Computed values

## Y$_{4}$Rh$_{3}$Ga$_{16}$ (P4/mmm, No. 123)
DFT (r2SCAN) results
plasma energy: 2.72 eV
v$_{F}$,rms: 5.72 ×10⁵ m/s
ρ$_{0λ}$ product: 39.8 ×10⁻¹⁶ Ω m²
smallest intraband plasma frequency: 1.87 eV
highest plasma frequency ω$_{p}$ in any direction: 3.05 eV
best-axis ρλ: 32.6 ×10⁻¹⁶ Ω m²

## NbW$_{2}$ (P-3m1, No. 164)
DFT (r2SCAN) results
plasma energy: 7.51 eV
v$_{F}$,rms: 9.43 ×10⁵ m/s
ρ$_{0λ}$ product: 8.56 ×10⁻¹⁶ Ω m²
smallest intraband plasma frequency: 7.48 eV
highest plasma frequency ω$_{p}$ in any direction: 7.58 eV
best-axis ρλ: 8.53 ×10⁻¹⁶ Ω m²

## LaMgPd$_{4}$Zn$_{2}$ (R-3m, No. 166)
DFT (r2SCAN) results
plasma energy: 4.71 eV
v$_{F}$,rms: 5.62 ×10⁵ m/s
ρ$_{0λ}$ product: 13.7 ×10⁻¹⁶ Ω m²
smallest intraband plasma frequency: 4.38 eV
highest plasma frequency ω$_{p}$ in any direction: 4.87 eV
best-axis ρλ: 12.9 ×10⁻¹⁶ Ω m²

## Hf$_{2}$FeP (P2$_{1}$/m, No. 11)
DFT (r2SCAN) results
plasma energy: 2.53 eV
v$_{F}$,rms: 3.27 ×10⁵ m/s
ρ$_{0λ}$ product: 26.5 ×10⁻¹⁶ Ω m²
smallest intraband plasma frequency: 1.80 eV
highest plasma frequency ω$_{p}$ in any direction: 2.88 eV
best-axis ρλ: 19.4 ×10⁻¹⁶ Ω m²

## LaAu$_{3}$Si$_{2}$ (C2/m, No. 12)
DFT (r2SCAN) results
plasma energy: 3.55 eV
v$_{F}$,rms: 5.28 ×10⁵ m/s
ρ$_{0λ}$ product: 22.7 ×10⁻¹⁶ Ω m²
smallest intraband plasma frequency: 2.60 eV
highest plasma frequency ω$_{p}$ in any direction: 4.34 eV
best-axis ρλ: 16.1 ×10⁻¹⁶ Ω m²

## CaLa3Se4 (Pm-3m)
r2SCAN+rVV10 results
plasma energy: 4.75 eV
v$_{F}$,rms: 7.25 ×10⁵ m/s
ρ$_{0λ}$ product: 16.2 ×10⁻¹⁶ Ω m²

## Ni$_{3}$Cu$_{3}$In$_{2}$ (Pmmm, No. 47)
DFT (r2SCAN) results
plasma energy: 5.08 eV
v$_{F}$,rms: 6.21 ×10⁵ m/s
ρ$_{0λ}$ product: 12.7 ×10⁻¹⁶ Ω m²
smallest intraband plasma frequency: 4.08 eV
highest plasma frequency ω$_{p}$ in any direction: 5.86 eV
best-axis ρλ: 9.79 ×10⁻¹⁶ Ω m²

## YSc$_{2}$Fe (P4/mmm, No. 123)
DFT (r2SCAN) results
plasma energy: 3.71 eV
v$_{F}$,rms: 3.13 ×10⁵ m/s
ρ$_{0λ}$ product: 12.2 ×10⁻¹⁶ Ω m²
smallest intraband plasma frequency: 2.99 eV
highest plasma frequency ω$_{p}$ in any direction: 4.02 eV
best-axis ρλ: 10.1 ×10⁻¹⁶ Ω m²

## NbIr$_{7}$ (Fm-3m, No. 225)
DFT (r2SCAN) results
plasma energy: 7.11 eV
v$_{F}$,rms: 5.93 ×10⁵ m/s
ρ$_{0λ}$ product: 6.73 ×10⁻¹⁶ Ω m²

## VNi15In4 (P4/mmm)
DFT (r2SCAN) results
plasma energy: 2.65 eV
v$_{F}$,rms: 2.42 ×10⁵ m/s
ρ$_{0λ}$ product: 21.3 ×10⁻¹⁶ Ω m²
smallest intraband plasma frequency: 1.86 eV
highest plasma frequency ω$_{p}$ in any direction: 2.96 eV
best-axis ρλ: 17.2 ×10⁻¹⁶ Ω m²

## Y$_{3}$Sc$_{2}$Sn$_{3}$ (P6$_{3}$/mcm, No. 193)
DFT (r2SCAN) results
plasma energy: 1.71 eV
v$_{F}$,rms: 2.51 ×10⁵ m/s
ρ$_{0λ}$ product: 46.1 ×10⁻¹⁶ Ω m²
smallest intraband plasma frequency: 1.68 eV
highest plasma frequency ω$_{p}$ in any direction: 1.77 eV
best-axis ρλ: 39.7 ×10⁻¹⁶ Ω m²

## Ba$_{2}$Au$_{2}$Ga (C2/m, No. 12)
DFT (r2SCAN) results
plasma energy: 2.35 eV
v$_{F}$,rms: 3.29 ×10⁵ m/s
ρ$_{0λ}$ product: 32.9 ×10⁻¹⁶ Ω m²
smallest intraband plasma frequency: 1.68 eV
highest plasma frequency ω$_{p}$ in any direction: 2.77 eV
best-axis ρλ: 28.1 ×10⁻¹⁶ Ω m²